Computed values

formula  case  method  remark  result
β-Si₃N₄(0001) with surface densities of 6.0 nm⁻² for NH₂ and 6.0 nm⁻² for NH  band of the C-H stretch of CH bonded to two C and Ru (the lower in wavenumber of 2 such; 2 modes per cell) at the reacting site after the step Ru(chd)(CO)3 → Ru(chd)(CO)2* + CO (chd = 1,3-cyclohexadiene), 1.5 nm² supercell  r²SCAN+rVV10  the product may have lower forms  ⟨d⟩ of the stretching bonds 1.089 angstrom; bond-parallel Cartesian force constant k∥ between the two bonded atoms 31.1 eV/Å²
CH₃CHCHC(ads) → CH₂CHCHC(ads) + H(ads) on RuAl(110) with mixed Al/Ru termination  -  r²SCAN+rVV10//rev-vdW-DF2  the same calculation in rev-vdW-DF2 missed its lab check; the slab's lower magnetic state isn't used  activation energy from the adsorbed reactant 0.47 eV
vdW heterojunction of 1L MgBr₂ on 1L GaSe with antiparallel AbbA-AcB stacking order  site order bottom to top, uppercase = anion, coherently strained layers  r²SCAN+rVV10  not checked against measurements  sliding energy relative to the AbbA BaC registry 55.56 meV per unit cell; spacing of the atomic planes bounding the van der Waals gap 3.935 angstrom; ΔV (top vacuum − bottom vacuum) 33.7 mV
an intermediate of the gas-phase oxidative addition Ni(CO)3 + PH3 → NiH(PH2)(CO)3  singlet, with both the old and the new bonds  PBE0-D3(BJ)//ωB97X-D3(BJ)  not checked against measurements  enthalpy minus the summed enthalpies of the isolated reactants, all at 298 K -22.0 kJ mol⁻¹
HF₂⁻-induced Si–C bond scission in Si(OH)₃–CH₃ (low-k OSG cluster model) in aqueous solution  with 2 extra explicit water molecules and 1 M etchant, via a direct route with no adduct, other than the lowest route identified  LC-ωPBE-D3(BJ)/SMD//B3LYP-D4  this method missed its lab check  Gibbs free energy barrier at 25 °C (largest rise from the reactants or any preceding minimum) 167.4 kJ mol⁻¹
amorphous In-Ga-Zn oxide (In:Ga:Zn = 1:3:6)  O atom (bonded to 2 Ga and 1 Zn; to 2 Ga and 2 Zn without the defect; 2.72 Å from the defect) at an O vacancy (charge +2; the missing O was bonded to 2 Ga and 2 Zn; nearest metals Zn at 2.1 Å, Ga at 2.5 Å, Zn at 2.5 Å, Ga at 3.3 Å and Ga at 3.3 Å)  r²SCAN  not checked against measurements; a learned potential made the glass; includes a lasting rearrangement of the glass; without the cell's charged background, about 0.2 eV higher per unit of positive charge; with the core hole its sign may differ  O 1s binding energy shift in the initial-state approximation, relative to the O mean in the pristine film 0.42 eV; O 1s BE shift (initial state only, same atom, defective minus pristine) -0.41 eV
dimerized Si(100) slab (2×1 reconstruction, one terminal H per dimer atom)  band of the C-C stretch of CH bonded to two C and Ru (the lower in wavenumber of 2 such; one mode per cell) at the reacting site after the step Si-H* + RuCp2 → Si-Ru(C5H5)* + CpH, 1.2 nm² supercell  rev-vdW-DF2  the product may have lower forms  ν̃_harm 1096 cm-1
clean Si₀.₅Ge₀.₅(100)-p(2×2) with buckled dimers  etch step (*Ge)(*GeF)(*Si)SiF → the surface without it + SiF2(g) (SiF2 leaving, with its neighbour's F; once the site has reacted with 1 F2), 1.22 nm² supercell  r²SCAN+rVV10  not checked against measurements; for the first to leave a perfect terrace; it's only for a move to another site; one random arrangement of the alloy  reaction energy with the products still on the surface, before desorption 2.65 eV
reactant complex of the gas-phase ligand exchange Mo((CH3)3CN)2(N(CH3)2)2 + SiH2Cl2 → Mo((CH3)3CN)2(N(CH3)2)Cl + SiH2ClN(CH3)2  multiplicity = 1  ωB97X-D3(BJ)  -  entropy with respect to the infinitely separated reactants (298 K, 1 bar) -215.9 J/(mol K); net Hirshfeld charge on the first reactant moiety 0.29 e
amorphous HfO₂ with 6.7 F atoms/nm²  C atom (bonded to 3 C and Ru; one of 2 alike) of intact adsorbed Ru(EtCp)2, θ = 0.84 nm⁻²  HSE06 ΔSCF on r²SCAN+rVV10 geometries  not checked against measurements; one small patch, and a learned potential made the glass; the surface is metastable, as it has a lower form  core-level C 1s binding-energy shift (relative to C bonded to 3 C and Ru in gaseous Ru(EtCp)2) 0.26 eV
(101)-oriented alpha-cristobalite SiO₂ with 4.9 Q3 Si-OH surface sites per nm²  band of the bend of OH bonded to Hf and Si (one mode per cell) at the reacting site after the step O-HfCl3* + H2O2 → O-HfCl2(OOH)* + HCl (earlier: HfCl4 binds at O-H and loses Cl as HCl), 1.6 nm² supercell  GGA-PBEsol  such values missed their lab check in r2SCAN+rVV10; the product may have lower forms  ν̃_harm 1234 cm-1
regular Ge-O bond near the interface of Al₂O₃ on Ge(001)  0.1 Å into the amorphous Al2O3 from interface 1, the upper (001) face of Ge against Al2O3, total charge 0, reaction: Ge-O + H2 → Ge-H + H-O  r²SCAN+rVV10  one path at one site in one model; not checked against measurements  forward activation energy 0.78 eV; reverse barrier 0.56 eV; reaction energy ΔEr (EFS − EIS) 0.22 eV
CoCp(CO)2 adsorbed on W(110), with half a layer of O in threefold hollows (2×1)  coverage 0.88 per nm², intact  vdW-DF2  at best metastable, as a reacted form is lower in r2SCAN+rVV10  shortest bond length between an C atom of the adsorbate and an W atom of the surface 2.26 angstrom
acid hydrolysis of the Al–P bond in the AlP cluster model AlCl₂(H₂O)-PH₂ by aqueous H₃O⁺  hydrolysis reaction, 3 additional explicit waters, etchant concentration 1 mol/L  LC-ωPBE-D3(BJ)/SMD//B3LYP-D4  this method missed its lab check; includes the metal's uptake of water; the metal may hold too few waters  complexation free energy at 25 °C (reactant complex minus separated reactants) 18.0 kJ mol⁻¹; TS1 Gibbs energy minus the sum of the isolated reactant Gibbs energies (H transfer, T = 25 °C) 34.7 kJ mol⁻¹; G_INT − ΣG(isolated reactants) at 25 °C for the intact-bond intermediate with nothing new on the metal apart from water -73.2 kJ mol⁻¹; relative Gibbs energy of the post-reaction complex (25 °C, separated reactants as zero) -89.5 kJ mol⁻¹
the gas-phase protolysis InF3 + HBr → InBrF2 + HF  -  collision theory for hard spheres 5 Å across  not checked against measurements; no saddle was found, and the real rate may be far lower  decadic logarithm of an upper limit on the reaction rate constant in cm³ per molecule per second at 100 °C in the high-pressure limit -9.5; decadic logarithm of an upper limit on the reaction rate constant in cm³ per molecule per second at 200 °C in the high-pressure limit -9.5; decadic logarithm of an upper limit on the reaction rate constant in cm³ per molecule per second at 300 °C in the high-pressure limit -9.4; decadic logarithm of an upper limit on the reaction rate constant in cm³ per molecule per second at 400 °C in the high-pressure limit -9.4
hydroxylated hexagonal La2O3(0001), with 10.0 OH per nm²  F atom (bonded to La of the surface; accepting 2 H bonds from O) of reacted ClF3 (split into ClF2 (on La) and F (on La)), coverage 0.83 per nm²  r²SCAN on r²SCAN+rVV10 geometries  one of several forms of this termination; the surface is metastable, as it has a lower form; other products may be lower; a little less sure, as it converged slowly  Bader charge of F with the core hole (hole charge included) -0.02 e; adsorbate's uptake of Bader electrons in response to core ionisation (overstates the charge transfer) 0.14
uncovered Mo(110) substrate  one impact of a neutral 25 eV Xe atom, arriving at 90° to the surface plane, directed at a point 0.1 Å from the highest molybdenum atom, line of approach 0.10 Å from top Mo and 1.47 Å from Mo 2.1 Å down from the top, target at 0 K, depths beneath the host's outermost atom, negative toward the vacuum  r²SCAN molecular dynamics  one trajectory, not a mean  instantaneous separation r between the projectile and its nearest neighbour at 84.9 fs 3.02 angstrom; instantaneous separation r between the projectile and its nearest neighbour at 128.6 fs 3.06 angstrom; instantaneous separation r between the projectile and its nearest neighbour at 211.8 fs 3.19 angstrom; instantaneous separation r between the projectile and its nearest neighbour at 294.2 fs 2.69 angstrom; instantaneous separation r between the projectile and its nearest neighbour at 358.3 fs 2.93 angstrom; instantaneous separation r between the projectile and its nearest neighbour at 407.1 fs 4.31 angstrom
interstitial H near the interface of nitrided SiO2 on 4H-SiC(11-20)  0.2 Å into the 4H-SiC from interface 1, bonded to 1 N at charge +1, bonded to 1 Si at charge -1  r²SCAN  one site in one model; the same calculation in HSE06 missed its lab check  Et − Ev (+1/-1), 4H-SiC 2.17 eV
amorphous phase of In-Ga-Zn-O with 2:1:3 cation stoichiometry  O atom (bonded to 1 In, 1 Ga and 2 Zn; 3.89 Å from the defect) at an O vacancy holding two H (charge 0; as two H on metals; the missing O was bonded to 3 In and 1 Zn; nearest metals In at 2.0 Å, Zn at 2.3 Å, In at 2.5 Å, In at 2.5 Å and Zn at 2.6 Å)  r²SCAN  not checked against measurements; a learned potential made the glass; with the core hole its sign may differ  O 1s binding energy shift in the initial-state approximation, relative to the O mean in the pristine film 0.63 eV; O 1s BE shift (initial state only, same atom, defective minus pristine) 0.17 eV
the gas-phase dissociative ionization e⁻ + SeMe(OtBu) → SeMe + OtBu⁺ (rearranged) + 2 e⁻  -  B2GP-PLYP-D3(BJ)//ωB97X-D3(BJ)  not checked against measurements  thermochemical reaction threshold ΔE(0 K) 8.13 eV
surface obtained by adding 6.7 O atoms per nm² to bare Al(110)  recoil ejection of Al from the surface, Al pushed directly away from the surface along its normal, 7 Al-Al and 4 Al-O bonds holding it, 1.75 Å beneath the uppermost atom, 0.90 nm² cell at 0 K  r²SCAN molecular dynamics  this method missed its lab check on differences between elements' cohesive energies  recoil energy threshold 8.45 eV; ratio of the recoil energy threshold to the removal energy with atoms held fixed 0.94
hydroxylated α-Al₂O₃(0001) with a bridging OH density of 15.3 nm⁻²  band of the O-H stretch of weakly hydrogen-bonded OH bonded to two Al and Mo (one mode per cell) at the reacting site before the step O-H* + (O)2MoF4* → (O)3MoF3* + HF (earlier: MoF6 binds at O-H and loses F as HF, then the grafted group loses F as HF to another O-H), 1.4 nm² supercell  rev-vdW-DF2  -  ⟨d⟩ of the stretching bonds 0.974 angstrom
barium and molybdenum co-doped tetragonal-phase HfO₂ (P42/nmc), at 3.12% and 3.12% of cation sites, respectively  stress-free, Hf₃₀BaMoO₆₄ SQS supercell, one configuration  r²SCAN+rVV10  -  CN_eff(O) 3.1; mean interatomic distance from O to its bonded neighbors 2.114 angstrom
decomposition of NiCl₂* to NiCl* + Cl* over silicon-terminated NiSi₂(111) with preadsorbed hydrogen (7.8 atoms/nm²)  1.15 nm² surface supercell  rev-vdW-DF2  this method missed its lab check on clean surfaces' barriers; the layer rearranges into a higher form than its reference, and a lower one may exist  ETS − E(gas-phase reactant) -2.07 eV; ΔETS relative to the clean surface (gas-phase reference for both) 1.05 eV
interstitially incorporated H in amorphous In–Ga–Sn–Zn–O (atomic ratio In:Ga:Sn:Zn = 2:1:1:2)  145-atom cell, configuration 6, Fermi energy at the conduction band edge, ½H₂ reference  HSE06  a learned potential made the glass; not checked against measurements; includes a lasting rearrangement of the glass  minimum E_form over sites (q = -1, hydroxyl next to 2 trapped electrons) 0.31 eV
vitreous SnO₂  reaction Sn-O + H2O → Sn-OH + H-O of one molecule with one Sn-O bond, attack on Sn bonded to 7 O, cleaving one typical 2.04 Å bond to O that links 3 Sn, at 109° and 133° to that bond  r²SCAN+rVV10  barely checked against measurements; a learned potential made the glass; other bonds change too; probably about 0.2 eV too low, to judge by coupled cluster on molecules; the search is unsure in glasses with a metal; includes the molecule's move from another atom, where it may react more easily  ΔE‡ relative to the molecule's lowest minimum beside the bond 1.69 eV
Hf(CH3O)(MeCp)2(CH3) adsorbed on Si-terminated HfSi(210) (axes b < c < a)  -  detailed balance with unit sticking on optB88-vdW//rev-vdW-DF2  the same calculation in rev-vdW-DF2 missed its lab check on binding energies  log10 k_des(200 °C) in s⁻¹ 0.4; log10 k_des(300 °C) in s⁻¹ 4.1; log10 k_des(400 °C) in s⁻¹ 6.6
bare tetragonal SrTiO3(001), TiO2-ended  ordered monolayer of the carboxylic acid C11H5F17O2 (R-COOH → RCOO* + H*, R = 1H,1H,2H,2H-perfluorodecyl, H* on a surface anion)  BEEF-vdW on rev-vdW-DF2 geometries  not checked against measurements; a small difference, which magnifies errors  ΔE per added molecule (1.65 → 2.20 molecules/nm², ΔE < 0 favorable) -1.9 eV; ΔE per added molecule (2.20 → 3.30 molecules/nm², ΔE < 0 favorable) -3.0 eV
amorphous In-Ga mixed oxide with a molar In-to-Ga ratio of 1:2  Ga atom (bonded to 4 O; 3.28 Å from the defect) at an O vacancy with two H 3.5 and 4.1 Å away (charge 0; as two H on metals; the missing O was bonded to 1 In and 2 Ga; the metals nearest to the vacant site are Ga at 2.0 Å, In at 2.0 Å, Ga at 2.3 Å, In at 3.0 Å and In at 3.5 Å)  r²SCAN  such values missed their lab check; a learned potential made the glass; the sign means little, as η is near 1  quadrupole interaction constant C_Q of the ⁷¹Ga nucleus 13.3 MHz; EFG asymmetry parameter η 1
amorphous Ga2O3  reaction Ga-O + H2S → Ga-SH + H-O of one molecule with one Ga-O bond, at one 2.01 Å bond picked as typical, with the attacked Ga bonded to 6 O, and the leaving O to 3 Ga at angles of 107° and 131° to the bond  r²SCAN+rVV10  a learned potential made the glass; other bonds change too  ZPE correction to the energy of the unreacted molecule next to the bond (relative to the free gas and bare glass) 0.13 eV; change in zero-point energy from the isolated gas molecule and empty glass to the transition state 0.08 eV; ΔE_ZPE for the reaction (starting from the free gas and the empty glass) 0.19 eV
adsorbate-free Ni (111) facet  surface Ni atom (bonded to 9 Ni, and to O and C of the adsorbate; 0.1 Å above the adsorbate-free surface's top heavy atom; one of 2 alike) beside reacted Mo(CO)6 (split into C5MoO5 (on Ni) and CO (on Ni)), θ = 1.20 nm⁻²  r²SCAN+rVV10  other products may be lower  minimum bond distance r_min(Ni–Ni) 2.43 angstrom; upper end of the Ni–Ni bond-length range 2.50 angstrom; distance from surface Ni to the bonded O atom of the adsorbate 2.07 angstrom; distance from surface Ni to the bonded C atom of the adsorbate 2.24 angstrom
argutite (GeO₂)  germanium vacancy defect, μ_tot(q = 0) = 2 μB, μ_tot(q = -1) = 1 μB  HISS  the same atoms are lower as another defect; such values missed their lab check  0 K emission peak width (FWHM) for capture of a CBM electron by the 0 charge state 0.69 eV; full width at half maximum of the emission band at 0 K for hole capture at charge -1 0.56 eV